{"formula": "LuYO3", "sg": "C2", "case": "(11-1) surface, ending in O over YO, O and 2 Y, from the bulk band edges", "xc": "r²SCAN", "VBM depth below vacuum [eV]": 5.04}
{"formula": "CaMgP2O7", "sg": "P-1", "case": "(101) surface, ending in 2 O over Mg, from the bulk band edges", "xc": "HSE06", "VBM depth below vacuum [eV]": 8.72}
{"formula": "Sr2Ga2S5", "sg": "Pbca", "case": "(001) surface, ending in Sr over S, from the bulk band edges", "xc": "r²SCAN", "VBM depth below vacuum [eV]": 4.70}
{"formula": "orthorhombic YVO4(001) slab", "sg": "Cmcm, orthorhombic", "case": "half a layer of Y termination above O, from the bulk band edges", "xc": "r²SCAN", "VBM depth below vacuum [eV]": 6.19}
{"formula": "AgScP2S6", "sg": "P-31c", "case": "(0001) surface, ending in 3 S over P, from the bulk band edges", "xc": "r2SCAN+rVV10", "VBM depth below vacuum [eV]": 6.35}
{"formula": "CaO(110) slab", "case": "half a layer of CaO termination above CaO, from the bulk band edges", "xc": "HSE06", "VBM depth below vacuum [eV]": 5.04}
{"formula": "rhombohedral In6MoO12(10-11) slab", "sg": "R-3, rhombohedral", "case": "InO2 termination above In, from the bulk band edges", "xc": "HSE06", "VBM depth below vacuum [eV]": 7.88}
{"formula": "tetragonal BiCuOSe(100) slab", "sg": "P4/nmm, tetragonal", "case": "BiCuOSe termination above BiCuOSe, from the bulk band edges", "xc": "r²SCAN", "VBM depth below vacuum [eV]": 4.25}